Calculated properties

La$_4$S$_2$TeSeH$_4$ (C2/m, No. 12), (010) in-plane biaxial strain of -1.5%
functional: DSH+SOC
theoretical VBM–CBM gap: 2.78 eV